Calculated properties

Ge-H scission by OH⁻ (aq., GeH(SiH3)2-H cluster for SiGe) (3 further explicit waters, etchant at 1 mol/L, direct path with no adduct) was studied in ωB97M-V/SMD//B3LYP-D4 (remark: this method missed its lab check; ωB97M-V's barriers for Ge and SiGe are far above those from measured etch rates), where its maximum Gibbs energy rise from the reactants or any minimum to a later transition state at 25 °C equals 125.5 kJ mol⁻¹, its decadic logarithm of the Eyring–Polanyi rate per bond in s⁻¹ at 25 °C with etchant at 1 mol dm⁻³ equals -9.2 and its log k_2 (Eyring, per bond, k_2 in M⁻¹ s⁻¹, 25 °C, infinite dilution) equals -9.2.

Within PBE0-D3(BJ)/SMD//B3LYP-D4, Si-Si bond cleavage in Si(SiH3)2(OH)-SiH3 (a cluster model of silicon) by F⁻ in aqueous solution (4 further explicit waters, etchant at 1 mol/L, associative path) (remark: this method missed its lab check) is found to have a maximum Gibbs energy rise from the reactants or any minimum to a later transition state at 25 °C of 73.9 kJ mol⁻¹ and a decadic logarithm of the Eyring–Polanyi rate per bond in s⁻¹ at 25 °C with etchant at 1 mol dm⁻³ of -0.2.

Within LC-ωPBE-D3(BJ)/SMD//B3LYP-D4, the aqueous cleavage of the Si-F bond of Si(SiH3)3-F (a cluster model of silicon after a halogen's etch) by OH⁻ (4 further explicit waters, etchant at 1 mol/L, associative path) (remark: this method missed its lab check) is found to have a maximum Gibbs energy rise from the reactants or any minimum to a later transition state at 25 °C of 16.0 kJ mol⁻¹ and a decadic logarithm of the Eyring–Polanyi rate per bond in s⁻¹ at 25 °C with etchant at 1 mol dm⁻³ of 10.0.

Within PBE0-D3(BJ)/SMD//B3LYP-D4, the oxidation of the Si-Si linkage in SiH2F-SiH3 (a molecular model of silicon) in aqueous media with H2O2 as the oxidant (3 further explicit waters, etchant at 1 mol/L, multistep oxidation) (remark: this method missed its lab check) is found to have a maximum Gibbs energy rise from the reactants or any minimum to a later transition state at 25 °C of 75.2 kJ mol⁻¹ and a decadic logarithm of the Eyring–Polanyi rate per bond in s⁻¹ at 25 °C with etchant at 1 mol dm⁻³ of -0.4.